Formula & Space group & Method & Remark & Combined area of the spin-up and spin-down Fermi surfaces [Å⁻²] & Average Fermi velocity [×10⁵ m/s] & N(E_F) [states/(eV atom)] \\
\hline
Ca2Pt2Cd & Immm & HSE06 & not checked against measurements & 20.9 & 9.06 & 0.336 \\